rhombohedral CsLaTe2 in R-3m, neutral Cs vacancy (V_Cs), 28-atom cell, from the pure elements
functional: r2SCAN+D3(BJ)-ATM
defect formation energy: 3.51 eV

orthorhombic In6NP5 in Pmm2, neutral N interstitial (N_i), 24-atom cell, from the pure elements
functional: SevenNet-l3i5 (machine-learned potential)
defect formation energy: 1.32 eV

tetragonal Hf2TiTaN in P4/mmm, neutral Ti-on-Ta antisite defect (Ti_Ta), 30-atom cell, from the pure elements
functional: vdW-DF
remark: doubtful: it includes the strain energy of another functional's geometry
defect formation energy: -0.09 eV

Ti6CN2O3 in P-1, neutral C-on-N antisite, 36-atom cell, from the pure elements
functional: r2SCAN+rVV10
defect formation energy: 1.50 eV

triclinic GaAl4BP6 in P1, neutral Al-on-P antisite defect (Al_P) (site 4 of 6), 24-atom cell, from the pure elements
functional: revTPSS
remark: doubtful: it includes the strain energy of another functional's geometry
defect formation energy: 4.29 eV

tetragonal TiCu2Ge in P4/mmm, neutral Ti vacancy (V_Ti), 32-atom cell, from the pure elements
functional: HSE
remark: doubtful: it includes the strain energy of another functional's geometry
defect formation energy: 2.64 eV

triclinic ordered Hf0.5Ti0.5NiSi4 in P1, neutral Ni vacancy (V_Ni) (5-fold site), 36-atom cell, from the pure elements
functional: HSE
remark: doubtful: it includes the strain energy of another functional's geometry
defect formation energy: 1.47 eV

hexagonal CaMo6Te6 in P-6, neutral Mo interstitial (Mo_i), 26-atom cell, from the pure elements
functional: HSE
remark: doubtful: it includes the strain energy of another functional's geometry
defect formation energy: 3.18 eV

rhombohedral ordered Cd0.75Zn0.25Se0.75Te0.25 in R3m, neutral Se-on-Te antisite defect (Se_Te), 32-atom cell, from the pure elements
functional: SCAN
remark: doubtful: it includes the strain energy of another functional's geometry
defect formation energy: -0.49 eV

CrPt2Al in P4/mmm, neutral Cr vacancy, 32-atom cell, from the pure elements
functional: MS1
remark: doubtful: it includes the strain energy of another functional's geometry
defect formation energy: 1.19 eV

orthorhombic Sr3Zn2Sn2 in Immm, neutral Sr vacancy (V_Sr) (12-fold site), 35-atom cell, from the pure elements
functional: GGA-PBEsol
defect formation energy: 3.19 eV

SbP in P-1, neutral P-on-Sb antisite, 36-atom cell, P-rich
functional: rVV10
remark: doubtful: the cells may differ in a second way, such as a distortion that only some of them made, so their differences needn't come from the stated change
defect formation energy: 0.23 eV

orthorhombic ordered Mg2.5Zn0.5Ag in Pbam, neutral Mg vacancy (V_Mg) (next to 4 Ag, 8 Mg and 2 Zn), 32-atom cell, from the pure elements
functional: PET-OMAD-S (machine-learned potential)
defect formation energy: 0.57 eV

tetragonal NbMoCr2N2 in P4mm, neutral Nb-on-Cr antisite defect (Nb_Cr) (site 2 of 2), 24-atom cell, from the pure elements
functional: SevenNet-0 (machine-learned potential)
defect formation energy: 0.89 eV

cubic SrCaPt in F-43m, neutral Ca-on-Sr antisite defect (Ca_Sr), 48-atom cell, from the pure elements
functional: r²SCAN
defect formation energy: -0.20 eV

trigonal ScHf3N2 in P-3m1, neutral O interstitial (O_i), 36-atom cell, from the pure elements
functional: vdW-DF2
remark: doubtful: it includes the strain energy of another functional's geometry
defect formation energy: -5.21 eV

tetragonal CaLa5S8 in I-4, neutral Ca-on-La antisite defect (Ca_La) (site 1 of 2), 28-atom cell, from the pure elements
functional: r2SCAN+SOC
remark: doubtful: it includes the strain energy of another functional's geometry
defect formation energy: -0.10 eV

trigonal Ag3Cu2Al3 in P3m1, neutral Al-on-Cu antisite defect (Al_Cu) (next to 3 Al and 9 Cu), 32-atom cell, from the pure elements
functional: HSE
remark: doubtful: it includes the strain energy of another functional's geometry
defect formation energy: -0.08 eV

trigonal HfSnS2Te2 in P3m1, neutral S vacancy (V_S) (next to 3 Hf), 24-atom cell, from the pure elements
functional: r2SCAN+rVV10
remark: doubtful: it includes the strain energy of another functional's geometry
defect formation energy: 4.85 eV

orthorhombic CrPt2 in Fmmm, neutral Pt vacancy (V_Pt), 36-atom cell, Cr-rich
functional: MACE-MPA-0 (machine-learned potential)
defect formation energy: 1.60 eV

MoWS2Te2 in P-6m2, neutral W vacancy, 24-atom cell, from the pure elements
functional: rev-vdW-DF2
defect formation energy: 5.34 eV

PtPdAg14 in Amm2, neutral Pt-on-Ag antisite (site 5 of 7), 32-atom cell, from the pure elements
functional: r2SCAN+SOC
remark: doubtful: it includes the strain energy of another functional's geometry
defect formation energy: 0.01 eV

tetragonal AgCu2SbTe4 in I-42m, neutral Sb vacancy (V_Sb), 40-atom cell, from the pure elements
functional: MACE-MPA-0 (machine-learned potential)
defect formation energy: 1.57 eV

tetragonal La2Pd2In in P4/mbm, neutral La-on-Pd antisite defect (La_Pd), 30-atom cell, from the pure elements
functional: HSE
remark: doubtful: it includes the strain energy of another functional's geometry
defect formation energy: 3.24 eV